formula & system & functional & remark & (2-/3-) triple acceptor level above the valence band [eV] & (2-/3-) triple acceptor level below the conduction band [eV] & (1+/1-) transition level above the valence band [eV] & (1+/1-) transition level below the conduction band [eV] & (0/2-) transition level above the valence band [eV] & (0/2-) transition level below the conduction band [eV] \\
\hline
O0.5714Al0.2857Mg0.1429 glass & N interstitial (N_i), arithmetic mean over sites & HSE06 & this method failed its lab check; a learned potential made the glass & 3.12 & 2.06 & 2.35 & 2.82 & 2.93 & 2.24 \\